We ran vdW-DF2 on HF on clean TiN(100) (coverage 0.86 per nm², reacted: split into F (on Ti) and H (on Ti), 1 F-H bond opened) (remark: the same calculation in r2SCAN+rVV10 missed its lab check) and found that its reactive adsorption energy relative to the gas-phase molecule (negative = exothermic) is -1.84 eV.

When the electron-induced dipolar dissociation of gaseous CH$_{2}$OH into CH$_{2}$⁺ and OH⁻ (parent molecule: hydroxymethyl radical) is calculated with r2SCAN-D4//ωB97X-D3(BJ) (remark: not checked against measurements), the thermochemical onset at 0 K is 13.37 eV.

We ran RPBE//rev-vdW-DF2 on adsorbed CH$_{3}$N(CH$_{3}$)CH$_{2}$CH$_{2}$NCH$_{3}$ on Si-terminated CoSi$_{2}$(111) (remark: the same calculation in rev-vdW-DF2 missed its lab check) and found that its formation energy E$_{f}$ with respect to gaseous CH$_{4}$, NH$_{3}$ and H$_{2}$ is 6.15 eV.

We ran transition-state theory on rev-vdW-DF2//r2SCAN+rVV10 on the reaction [C2H3O2]* + RuCpEt(CO)2 → [C2H3O2]Ru(C5H5)Et(CO)* + CO (RuCpEt(CO)2 = dicarbonyl(cyclopentadienyl)(ethyl)ruthenium) at a full inhibitor layer of acetic acid (bound by AcOH + OH* → C2H3O2* + H2O; 0.7 per nm²) on SiOCH model surface of methylated a-SiO$_{2}$ (2.8 Si-CH$_{3}$/nm², 1.4 OH/nm²) (10 Pa gas pressure, 1.45 nm² cell) (remark: not checked against measurements; an unconfirmed saddle; one patch of a glass that a learned potential made; the slab may have a lower form; with estimated vibrations) and found that its base-10 logarithm of the per-site net rate in s⁻¹ at 150 °C, assuming no competing reactions is -25.3, its base-10 logarithm of the per-site net rate in s⁻¹ at 250 °C, assuming no competing reactions is -20.8 and its base-10 logarithm of the per-site net rate in s⁻¹ at 350 °C, assuming no competing reactions is -17.7.

When gaseous Ta(NtBu)(NMe2)2 (name: (tert-butylimido)bis(dimethylamido)tantalum) is calculated with ωB97M-V without VV10//ωB97X-D3(BJ) (remark: not checked against measurements), the orientationally averaged static electronic polarizability is 26.9 Å3.

When an H atom (neighbours Zn at 1.63 Å (which has 3 O), In at 2.10 Å (5 O); nearest O at 2.54 and 2.57 Å) at interstitial H (charge -1; as H on metal; nearest metals Zn at 1.6 Å, In at 2.1 Å, Zn at 2.6 Å, Zn at 2.7 Å and Zn at 3.1 Å) in amorphous In-Ga-Zn oxide (In:Ga:Zn = 3:1:2) is calculated with HSE06 on r2SCAN geometries (remark: such values missed their lab check, which had only other elements; a learned potential made the glass; usually not the lowest form at this charge), the NQCC C_Q for ²H is 0.058 MHz and the quadrupole asymmetry parameter η is 0.27.

When a 2 QL α-In$_{2}$Se$_{3}$ film (AcBbA BcCaB from bottom to top, four-coordinate sides face to face) (-4% equibiaxial strain, bottom-up stacking notation, uppercase anions) is calculated with HSE06 on r2SCAN+rVV10 geometries (remark: not checked against measurements; a layer's own planes slip at some shifts, so it may keep its form only by symmetry), the electrostatic potential offset Δφ of the upper layer relative to the lower (averaged over atomic positions) is -8.2 mV.

When the first intermediate in the aqueous cleavage of the Hf-O bond of Hf(OH)3-OTi(OH)3 (a cluster model of doped or mixed HfO2) by HF2⁻ (3 further explicit waters, etchant at 1 mol/L, a path on which the metal first binds the new group; at this point: with the bond whole and a new group other than water on the metal) is calculated with B3LYP-D4/C-PCM, the internuclear distance of the scissile Hf–O bond to the leaving group is 2.107 angstrom, the Hf–F distance to the incoming group is 2.002 angstrom and the ∠(new bond, bond to LG) is 91 deg.

When an O atom (bonded to 2 In and 1 Zn at 1.94 to 2.08 Å) in InGaZnO$_{4}$ (amorphous, quench rate = 3 K/ps) (quenched structure 2, no defects) is calculated with LAK on r2SCAN geometries (remark: such values missed their lab check; a learned potential made the glass), the ¹⁷O quadrupole coupling constant (C_Q) is 4.69 MHz.

When an In atom (bonded to 5 O; 3.45 Å from the defect) at an O vacancy (charge +2; the missing O was bonded to 1 In and 2 Ga; nearest metals Ga at 2.2 Å, In at 2.6 Å, Ga at 3.0 Å, Zn at 3.4 Å and In at 3.5 Å) in amorphous In-Ga-Zn-O (In:Ga:Zn = 1:3:2) is calculated with DFT-r2SCAN (remark: not checked against measurements; a learned potential made the glass; includes a lasting rearrangement of the glass; without the cell's charged background, about 0.2 eV higher per unit of positive charge; with the core hole its sign may differ), the initial-state In 1s core-level binding energy shift relative to the In average in the defect-free film is 0.17 eV and the initial-state chemical shift of the In 1s XPS binding energy from the same atom's defect-free value is 0.05 eV.

We ran DFT-HSE06 on interstitial O in non-crystalline In-Ga oxide of metal ratio In:Ga = 1:2 (site optimized at q = 0 to a peroxide unit, with Ga neighbors 1.90 and 2.05 Å from one O and 1.97 and 2.01 Å from the other) (remark: a learned potential made the glass; not checked against measurements, and a related check on crystals missed; a single hole may be bound too weakly; one site in one model; includes a lasting rearrangement of the glass) and found that its effective electron–electron correlation energy U is -0.98 eV.

When the etch step *ZrF4 + HF(g) → *ZrF4-F + H (on 1 O) (HF splitting its H-F bond) on fluorinated monoclinic ZrO2(-111), with 18.0 F per nm² (at a site with one Zr that starts bonded to O at 1.97, O at 1.99, O at 2.24, F at 2.02, F at 2.07, F at 2.16 and F at 2.36 Å, 1.33 nm² cell) is calculated with transition-state theory on HSE06-D3(BJ)//r2SCAN+rVV10 (remark: not checked against measurements; the surface is metastable, as it has a lower form), the log₁₀[r(1 Torr, 250 °C)/s⁻¹] for reaction from the gas phase (r per free site) is -3.3, the log₁₀[r(1 Torr, 600 °C)/s⁻¹] for reaction from the gas phase (r per free site) is -1.1, the log10 of the elementary-step rate constant in s⁻¹ from the adsorbed state at T = 25 °C is -7.5, the log10 of the elementary-step rate constant in s⁻¹ from the adsorbed state at T = 250 °C is 1.2 and the log10 of the elementary-step rate constant in s⁻¹ from the adsorbed state at T = 600 °C is 5.8.

We ran DFT-r2SCAN on (10$\bar{1}$0) cleavage through a layer of interstitial N in AlN [P6$_{3}$mc] (wurtzite phase, N areal density 1.62 nm⁻², i.e. 1 per 4 in-plane primitive cells, neutral supercell, interlayer spacing of 1.79 Å at the cut, mixed Al and N termination on each side) (remark: not checked against measurements) and found that its change in unrelaxed cleavage energy per N atom with respect to the pristine crystal is -0.02 eV, its maximum traction under rigid separation is 44.8 GPa and its relative shift of the maximum traction from the pure-crystal value is 0.6 %.

We ran optB88-vdW//r2SCAN+rVV10 on the reaction HfCp(OMe)3 → C8H13HfO3* + H* (by C-H scission; HfCp(OMe)3 = (cyclopentadienyl)trimethoxohafnium) at a full inhibitor layer of butanethiol (bound by BuSH → C4H9S* + ½ H2; 5.7 per nm²), less one molecule per cell, on clean (0001) surface of ruthenium (1.57 nm² periodic slab model) (remark: not checked against measurements) and found that its reaction energy from the separated reactants to the adsorbed products is -0.03 eV.

When an isolated system of one neutral helium atom and one neutral yttrium atom (for the lowest-energy unrestricted determinant found) is calculated with scalar-relativistic MP2 (remark: unlike r2SCAN's), the net number of unpaired electrons at 0.125 Å is 3, the net number of unpaired electrons at 0.2 Å is 3, the net number of unpaired electrons at 0.25 Å is 3, the net number of unpaired electrons at 0.7 Å is 1, the net number of unpaired electrons at 0.8 Å is 1 and the net number of unpaired electrons at 0.9 Å is 1.

When the reaction Si2H6(g) → Si2H5* + H* (dissociative adsorption; Si2H5 goes to the Ge atom and H to the Si atom) at neighbouring atoms of two dimers in one row (bare Si and bare Ge) on clean Si(001)-(2×1) (2.36 nm² simulation cell) is calculated with transition-state theory on HSE06-D3(BJ)//r2SCAN+rVV10 (remark: r2SCAN+rVV10 missed its lab check on barriers; a state with two lone dangling bonds may have a lower, spin-polarized form), the log10 of the gas-surface reaction rate in s⁻¹ per free site at a reactant gas pressure of 1 Torr and 400 °C is 3.4, the log10 of the gas-surface reaction rate in s⁻¹ per free site at a reactant gas pressure of 1 Torr and 600 °C is 3.1, the log10 of the gas-surface reaction rate in s⁻¹ per free site at a reactant gas pressure of 1 Torr and 800 °C is 3.0, the log10 of the gas-surface reaction rate in s⁻¹ per free site at a reactant gas pressure of 1 Torr and 1000 °C is 2.9, the log10 k$_{ads}$→TS (k in s⁻¹) at 400 °C is 8.5 and the log10 k$_{ads}$→TS (k in s⁻¹) at 600 °C is 9.4.